According to r2SCAN, YInN$_{2}$ (Cmmm, no. 65) has a unit-cell parameter a of 6.749 Å, a unit-cell parameter b of 13.42 Å and a lattice parameter c of 4.839 Å. At the r2SCAN level, ScInAlGaO6 (R3) (remark: doubtful) shows a hole effective mass (harmonic mean over directions) of 1.563 m₀.